Simulation summary

formula & symmetry & case & method & surface LUMO depth below the bulk conduction band minimum [eV] & scalar surface stress ½ Tr f (positive if tensile) [N/m] \\
\hline
(110)-oriented chalcopyrite-type CuPN$_2$ surface & - & N termination above CuP & r²SCAN & 0.74 & 1.2 \\
GaAlAsP & R3m & (11-20) surface, ending in GaAlAsP over GaAlAsP & r²SCAN & 0.35 & 0.6 \\